Computed values

r2SCAN on HSE06 geometries run on c-Si, Au on a lattice site complexed with B on a lattice site, charge 0, spin 1, about C1 symmetry, nucleus: Au with 1 B at 2.27 Å and 3 Si at 2.47 to 2.49 Å, part of the defect, 2.27 Å from the atom with the most spin (remark: transition-metal guests' couplings missed their lab check; the ground state is unsure; the orbital term is left out, and may be large) finished: isotropic part of the ¹⁹⁷Au hyperfine tensor = -0.20 MHz, axial hyperfine constant b of the ¹⁹⁷Au nucleus (where A∥ = a + 2b) = -8.11 MHz